[r²SCAN] TlTcO4 [I41/a]: density ρ = 5.66 g cm⁻³, signed distance to the hull of all other phases (positive above) = -123 meV per atom, cohesive energy = 4.75 eV per atom
[r²SCAN] CuLiMgS2 [P3m1, no. 156]: density ρ = 3.02 g cm⁻³, signed distance to the hull of all other phases (positive above) = 53 meV per atom
[r2SCAN+rVV10] SrS3O10 [P1]: density ρ = 2.78 g cm⁻³, signed distance to the hull of all other phases (positive above) = 26 meV per atom, cohesive energy = 4.58 eV per atom
[r²SCAN] NaGeTe [P4/nmm]: density ρ = 4.73 g cm⁻³, signed distance to the hull of all other phases (positive above) = 383 meV per atom, cohesive energy = 2.65 eV per atom, density of states at the Fermi energy = 0.37 per eV per atom
[r²SCAN] HgLa2O4 [P-3m1, no. 164]: density ρ = 6.81 g cm⁻³, signed distance to the hull of all other phases (positive above) = -74 meV per atom
[r2SCAN+D4] MoO3 [R3m, no. 160]: density ρ = 4.23 g cm⁻³ [expt.: MoO3 (orthorhombic, Pnma): density 4.692 g/cm³]
[r2SCAN+D4] Bi2Li3S6Y [P-3m1, no. 164]: density ρ = 4.78 g cm⁻³, signed distance to the hull of all other phases (positive above) = 0 meV per atom
[r2SCAN+rVV10] Br2PY2 [R-3m, no. 166]: density ρ = 4.55 g cm⁻³, signed distance to the hull of all other phases (positive above) = -75 meV per atom, cohesive energy = 5.07 eV per atom, density of states at the Fermi energy = 0.25 per eV per atom